Computed values

When Sr2Pd4CuSn3 (space group P-4m2) is calculated with r²SCAN (remark: metallic, and in good metals electrons carry most of the heat), the bulk over shear modulus is 5.23, the longitudinal sound speed is 3.69 km/s, the transverse sound speed is 1.44 km/s, the mean sound speed is 1.63 km/s, the Debye temperature is 173 K and the minimum lattice thermal conductivity is 0.46 W/(m K).
We ran r²SCAN on Zr2FeCo (space group Fm-3m) (remark: metallic, and in good metals electrons carry most of the heat) and found that its bulk over shear modulus is 2.04, its longitudinal sound speed is 5.39 km/s, its transverse sound speed is 2.94 km/s, its mean sound speed is 3.27 km/s, its Debye temperature is 384 K and its minimum lattice thermal conductivity is 0.97 W/(m K).
We ran r²SCAN on Zr2IrPd (space group Amm2) (remark: metallic, and in good metals electrons carry most of the heat) and found that its bulk over shear modulus is 5.37, its longitudinal sound speed is 4.39 km/s, its transverse sound speed is 1.70 km/s, its mean sound speed is 1.92 km/s, its Debye temperature is 216 K and its minimum lattice thermal conductivity is 0.62 W/(m K).
We ran r²SCAN on NbCr2P (space group Cmcm) (remark: metallic, and in good metals electrons carry most of the heat) and found that its bulk over shear modulus is 1.59, its longitudinal sound speed is 6.35 km/s, its transverse sound speed is 3.71 km/s, its mean sound speed is 4.12 km/s, its Debye temperature is 510 K and its minimum lattice thermal conductivity is 1.3 W/(m K).